DFT results

We ran DFT-r2SCAN on monoclinic TbCOB in Cm (temp. 300 K) and found that its four phonon percent of heat carrying phonons scattering is 25 and its tunnelling percent of conductivity is 35.

We ran r2SCAN+rVV10 on the 197Au Mössbauer spectrum of Rb3KAu2Bi2 in Pm and found that its quadrupole splitting (Au) is -4.70 mm/s, its field gradient Vzz (Au) is -44.3 ×10²¹ V/m² and its field gradient's asymmetry (Au) is 0.08.

When interstitial S in K3VO3S in P21/m (in the growth that favours it most) is calculated with r2SCAN with HSE06 band edges, the formation energy with Fermi level at valence band top (charge +2) is 0.10 eV, the formation energy with Fermi level at valence band top (charge +1) is 0.71 eV and the formation energy with Fermi level at valence band top (charge 0) is 1.31 eV.

When orthorhombic Fe₂RhPd₃ in Cmmm is calculated with r2SCAN + SOC, the magnetic anisotropy constant is 0.11 MJ/m³, the magnetic anisotropy energy is 0.029 meV per magnetic atom, the magnetic anisotropy field is 0.23 T, the magnetic hardness parameter is 0.31 and the bound on the energy product is 178 kJ/m³.

We ran r2SCAN+rVV10 on AuGaCl5 in C2/c and found that its field gradient Vzz (Au) is 11.6 ×10²¹ V/m², its field gradient's asymmetry (Au) is 0.92, its quadrupole coupling size (Au) is 153 MHz and its highest NQR line (Au) is 86.7 MHz.

We ran DFT-r2SCAN on the 193Ir Mössbauer spectrum of SrIrPdGaSn in P4/nmm and found that its quadrupole splitting (Ir) is -1.26 mm/s, its field gradient Vzz (Ir) is -8.18 ×10²¹ V/m² and its field gradient's asymmetry (Ir) is 0.00.

When orthorhombic lanthanum orthochromite is calculated with r2SCAN + SOC, the orbital moments (spins along a, Cr) is -0.022 μB.

When Ta3V2B6 in Cmmm is calculated with DFT-r2SCAN, the permittivity at 633 nm (ε1) is 0.09.

We ran DFT-r2SCAN on the 193Ir Mössbauer resonance in orthorhombic Sr₄IrGa₃ in Pmm2 and found that its quadrupole splitting (Ir) is 2.92 mm/s, its field gradient Vzz (Ir) is 16.9 ×10²¹ V/m² and its field gradient's asymmetry (Ir) is 0.87.

When α-anhydrous cadmium sulfate in Pmn2₁ (temp. 300 K) is calculated with DFT-r2SCAN, the frequency below which heat is carried in 100 nm grains (90%) is 158 cm-1.

When V6FeRu in Cmmm is calculated with DFT-r2SCAN, the Curie Weiss temperature is -1020 K.

We ran DFT-HSE06 on Vac_In in cubic In₈As₇P in F4̄3m (site multiplicity 16, Wyckoff letter e, coordinates 0.13 0.13 0.13) and found that its transition level above valence band (+3/+1) is 0.26 eV and its transition level below conduction band (+3/+1) is 0.27 eV.